1. a-SiO₂ with a surface OH coverage of 4.1 per nm², reaction [C2HN3]H* + RuO4 → [C2HN3]ORuO2(OH)* at a full inhibitor layer of 1,2,4-triazole (bound by triazole + OH* → C2H2N3* + H2O; 3.4 per nm²), supercell area 1.45 nm², p_gas = 10 Pa: transition-state theory on rev-vdW-DF2//r2SCAN+rVV10 (remark: not checked against measurements; one patch of a glass that a learned potential made; the slab has a lower form; with estimated vibrations) Arrhenius activation energy of the reaction from the adsorbed state (250 °C) 0.97 eV, log10 of the rate constant of the reaction from the adsorbed state in s⁻¹ (250 °C) 2.3, log10 of the reverse rate constant in s⁻¹ (250 °C) -5.8, log10 of the reaction probability per collision (250 °C) -10.6